the gas-phase ion-pair formation e⁻ + SiHFClBr → SiHFCl⁺ + Br⁻ + e⁻ | CCSD(T)//ωB97X-D3(BJ) (remark: not checked against measurements) | thermochemical threshold E$_{th}$(0 K): 8.84 eV
gas-phase ion-pair formation e⁻ + GaCl2(OSiMe3) → GaCl2⁻ + OSiMe3⁺ (rearranged) + e⁻ | ωB97M-V//ωB97X-D3(BJ) (remark: not checked against measurements) | thermochemical threshold E$_{th}$(0 K): 7.24 eV
electron-impact cracking of Pt(CO)$_3$(PH$_3$) gas to Pt(CO)$_2$(PH$_3$)⁺ + CO + 2e⁻ | B2GP-PLYP-D3(BJ)//ωB97X-D3(BJ) (remark: not checked against measurements) | thermochemical threshold E$_{th}$(0 K): 8.63 eV
gas-phase dissociative ionization e⁻ + AlH(NMe2)2 → Al(NMe2)2 + H⁺ + 2 e⁻ | CCSD(T)//ωB97X-D3(BJ) (remark: not checked against measurements) | thermochemical threshold E$_{th}$(0 K): 17.31 eV